First-principles data

- homogeneous gas-phase protolytic reaction between Ti(NH2)2Cl2 and NH3 producing Ti(NH2)3Cl and HCl: transition-state theory with Eckart tunneling on PBE0-D3(BJ)//ωB97X-D3(BJ) (remark: the same calculation in ωB97M-V missed its lab check on rates) log10 k at 100 °C (high-pressure limit, k in cm³ molecule⁻¹ s⁻¹) -21.4, log10 k at 200 °C (high-pressure limit, k in cm³ molecule⁻¹ s⁻¹) -19.4, log10 k at 300 °C (high-pressure limit, k in cm³ molecule⁻¹ s⁻¹) -18.3, log10 k at 400 °C (high-pressure limit, k in cm³ molecule⁻¹ s⁻¹) -17.5
- reaction Rh(cod)(Cp)* → Rh(cod)* + (Cp)* on Rh(111) precovered with 1.3 (Cp) per nm², 1.57 nm² cell, cod: 1,5-cyclooctadiene: optB88-vdW//rev-vdW-DF2 (remark: the same calculation in rev-vdW-DF2 missed its lab check on clean surfaces' barriers; the path may rise further; any barrier to entering the layer is left out; only an estimate, as no saddle converged) E_a,app (from the gas-phase reactant) -0.64 eV
- 4H-SiC, Rh(i) defect, 4H polytype, charge +2, spin 1/2, about Cs symmetry, nucleus: C with 4 Si at 1.88 to 1.99 Å and 1 Rh at 2.32 Å, 2.32 Å from the atom with the most spin: HSE06 A(¹³C) principal value (smallest in magnitude) 50.0 MHz, intermediate-magnitude principal value of the ¹³C hyperfine tensor 51.1 MHz, largest-magnitude principal value of the ¹³C hyperfine tensor 83.6 MHz, core-polarization contribution to the ¹³C isotropic hyperfine coupling constant -11.0 MHz
- reaction Sc(Me-amd)Cp2* → Sc(CH3NC(CH3)NCH2)Cp2* + H* on Al/Sc-terminated Al3Sc(111) precovered with 10.3 Sc per nm², 2.03 nm² cell, Me-amd: N,N'-dimethylacetamidinate: rev-vdW-DF2 (remark: further bonds break past the saddle) length of the breaking C-H bond in the transition state 1.52 Å, abs(ν_imag) at the TS, rigid slab 804 cm^-1, zero-point energy contribution to the forward activation barrier -0.10 eV
- TiAl3 (space group I4/mmm), He trapped at a vacancy of Ti: r²SCAN+rVV10 on rescaled r²SCAN geometries (remark: not checked against measurements) base-10 logarithm of the number of vacancies per host atom needed to bind half of the helium atoms at 100 °C -35.0, base-10 logarithm of the number of vacancies per host atom needed to bind half of the helium atoms at 400 °C -19.7, base-10 logarithm of the number of vacancies per host atom needed to bind half of the helium atoms at 800 °C -12.6
- Cl-terminated Si(001)-(2×1), band of the symmetric Si-Cl stretch of Cl bonded to Si (mixed with the Ge-Si stretch of Si bonded to three Cl and Ge; one mode per cell) at the reacting site after the step SiCl2(g) + Cl* → SiCl3* (at a surface Ge atom next to Ge), 2.4 nm² cell: r²SCAN+rVV10 (remark: the product may have lower forms) mean internuclear distance r of the bonds taking part in the stretch 2.035 Å, bond-projected interatomic force constant in Cartesian coordinates 15.3 eV/Å², assigned motion's contribution to the vibrational band 72 %
- bare RuO2(110), etch step *OH + *OH → *O + H2O(g) (H2O forming from OH and a neighbouring OH; once the site has reacted with 2 HF), 1.18 nm² cell: rev-vdW-DF2//r²SCAN+rVV10 (remark: not checked against measurements; its electronic state is in doubt; other bonds change too; r2SCAN+rVV10's magnetism here may be an artefact; the initial surface may have a lower form) reverse activation barrier relative to the adsorbed products 1.27 eV
- polar orthorhombic HfO2 (space group Pca21, No. 29), F(O)-La(Hf), charge -1, spin 1/2, on the O site with 3 Hf at a mean 2.10 Å, about C1 symmetry: PBEsol on HSE06 geometries (remark: this charge is never the stable one; the electron may be partly the host's own) total net spin on fluorine atoms 0.01 electrons, total net spin on hafnium atoms 0.62 electrons, total net spin on lanthanum atoms 0.01 electrons, total net spin on oxygen atoms 0.37 electrons